Task: estimate the PBEsol ΔSCF on r2SCAN+rVV10 geometries result for an Al atom (bonded to 3 C, and to F of the surface) of intact adsorbed AlMe3 on AlN(0001), with three F for every four top Al atoms (coverage 1.00 per nm²) (remark: its lab check passed, but had no case like this; the slab has an unscreened polarization field; the slab's own field lowers the top's lines by roughly 0.55 eV against the substrate's; a bond of the surface opens).
Answer: Al 2p3/2 BE shift from the substrate signal 0.73 eV

Q: What does HSE06 ΔSCF on r2SCAN+rVV10 geometries give for a surface Al atom (bonded to 3 O, and to C of the adsorbate; 0.1 Å below the adsorbate-free surface's top heavy atom) beside intact adsorbed AlMe3 on clean amorphous Al2O3 (adsorbed at a surface density of 0.90 × 10¹⁴ per cm²) (remark: its lab check passed, but had no case like this; one small patch, and a learned potential made the glass; at best metastable, as a reacted form is lower)?
A: The Al 2p3/2 BE shift from the substrate signal is -0.49 eV.